First-principles data

Task: estimate the RPBE//r²SCAN+rVV10 result for the etch step (*N)2SiF2 + H2O(g) → (*N)SiF2(OH) + *NH (H2O breaking the Si-N back bond; once the site has reacted with 1 HF) on a-Si3N4 (NH2 areal density = 4.3 nm⁻², NH areal density = 4.3 nm⁻²) (at the Si that starts bonded to F at 1.59, F at 1.61, N at 1.73 and N at 1.75 Å, whose 1.73 Å bond breaks, 1.16 nm² cell) (remark: not checked against measurements; one patch of a glass that a learned potential made; one site of one small amorphous model; the surface is metastable, as it has a lower form).
Answer: E_ads of the reactant (negative if bound) -0.03 eV and product energy relative to the separated reactants at the best site found -0.79 eV

Q: What does HSE06-D3(BJ)//r²SCAN+rVV10 with a CCSD(T) cluster correction give for the reaction NH3(g) + H* → NH2* + H2(g) (exchange with a surface group; the two bonds swap partners) at a surface C atom on H-covered 4H-SiC(000-1) (0.98 nm² cell) (remark: not checked against measurements)?
A: The reactant adsorption energy (negative if bound) is -0.15 eV, the reaction energy ΔE, separated reactants → separated products is 1.26 eV, the reaction energy to the adsorbed product state, referenced to the separated reactants, before desorption is 1.20 eV and the desorption energy E_des (gaseous product) is 0.06 eV.

Q: What does rev-vdW-DF2//r²SCAN+rVV10 give for the reaction Si-H* + Sn(NMe2)4 → Si-Sn(NMe2)3* + HNMe2 (ligand exchange on a hydrogen-ended surface) on Si(100)-2×1 with both atoms of every dimer capped by a single H (1.18 nm² cell) (remark: not checked against measurements)?
A: The reactant adsorption energy (negative if bound) is -0.60 eV, the reaction energy ΔE, separated reactants → separated products is -0.88 eV, the ΔE_rxn from the separated reactants to the separated products, at the most favourable site found is -1.15 eV, the reaction energy to the adsorbed product state, referenced to the separated reactants, before desorption is -1.24 eV and the desorption energy E_des (gaseous product) is 0.36 eV.

Q: What does RPBE//r²SCAN+rVV10 give for the etch step (*O)3TiF + HF(g) → (*O)2TiF2···*OH (HF adding across the Ti-O back bond; Ti in place of the reacting Si atom) on α-cristobalite SiO2(101) slab terminated by 4.9 single Si–OH groups per nm² of surface (1.63 nm² cell) (remark: not checked against measurements)?
A: The E_ads of the reactant (negative if bound) is 0.09 eV, the ΔE (separated reactants → product) is -0.02 eV and the product energy relative to the separated reactants at the best site found is -0.50 eV.

Task: estimate the rev-vdW-DF2//r²SCAN+rVV10 result for the etch step (*Ge)(*GeCl)(*Si)SiCl + HCl(g) → (*Ge)(*Si)SiCl2 + *GeHCl (HCl breaking the Si-Ge dimer bond) on Cl-terminated Si0.5Ge0.5(100)-(2×1) surface with one Cl per dimer atom (1.22 nm² cell) (remark: not checked against measurements; one random arrangement of the alloy).
Answer: reactant adsorption energy before reaction (negative means binding) -0.15 eV and ΔE_rxn (separated reactants → product) -0.05 eV

Task: estimate the rev-vdW-DF2//r²SCAN+rVV10 result for the reaction O-H* + Ti(OiPr)4 → O-Ti(OiPr)3* + iPrOH (first ligand exchange) on OH-terminated α-Al2O3(0001) with a bridging-OH coverage of 15.3 per nm² (1.37 nm² cell) (remark: not checked against measurements).
Answer: reactant adsorption energy (negative if bound) -1.41 eV, reaction energy ΔE, separated reactants → separated products -0.69 eV, ΔE_rxn from the separated reactants to the separated products, at the most favourable site found -1.07 eV, reaction energy to the adsorbed product state, referenced to the separated reactants, before desorption -1.54 eV and desorption energy E_des (gaseous product) 0.85 eV

Task: estimate the HSE06-D3(BJ)//r²SCAN+rVV10 result for the reaction N-GaMe2* + NH3 → N-GaMe(NH2)* + CH4 (co-reactant's ligand exchange; following N-H* + GaMe3 → N-GaMe2* + CH4; the grafted Ga is bonded to one N and one NH2 of the surface) on GaN(10-10) with adsorbed NH2 (one per top Ga) and H (one per top N) (0.99 nm² cell) (remark: not checked against measurements).
Answer: reactant adsorption energy (negative if bound) -0.48 eV, reaction energy ΔE, separated reactants → separated products -0.04 eV, ΔE_rxn from the separated reactants to the separated products, at the most favourable site found -0.74 eV, reaction energy to the adsorbed product state, referenced to the separated reactants, before desorption -0.29 eV and desorption energy E_des (gaseous product) 0.25 eV

Task: estimate the r²SCAN+rVV10 result for the ligand transfer F* + Zn(C2H5)2 → C2H5* + ZnF(C2H5), which hands C2H5 to a top Hf atom (originally bonded to 5 F and 1 O) on amorphous HfO2 with 6.7 F per nm² (1.19 nm² cell) (remark: not checked against measurements; one patch of a glass that a learned potential made; the surface is metastable, as it has a lower form).
Answer: reactant adsorption energy before reaction (negative means binding) -1.21 eV, overall reaction energy, separated reactants to separated products 1.04 eV, reaction energy to the adsorbed products, referenced to the separated reactants, excluding desorption -0.24 eV and desorption energy of the product molecule 1.28 eV